Calculated properties

Calculations on random substitution of nickel by palladium in NiAl (Pm-3m) (defect-to-lattice-site ratio 25.0:100, corresponding to 50% of the nickel positions) with r2SCAN on PBEsol geometries yield an approximate Ni share of the projected DOS at the Fermi level of 54 %, an approximate Al share of the projected DOS at the Fermi level of 11 % and an approximate Pd share of the projected DOS at the Fermi level of 35 %. With r2SCAN on PBEsol geometries, we obtain for random substitution of rhodium by molybdenum in Rh (Fm-3m) (c = 5.8/100 per lattice site) an approximate Rh share of the projected DOS at the Fermi level of 96 % and an approximate Mo share of the projected DOS at the Fermi level of 4 %. With r2SCAN on PBEsol geometries, we obtain for random substitution of iridium by magnesium in Ir (Fm-3m) (c = 5.8/100 per lattice site) an approximate Ir share of the projected DOS at the Fermi level of 100 % and an approximate Mg share of the projected DOS at the Fermi level of 0.0 %.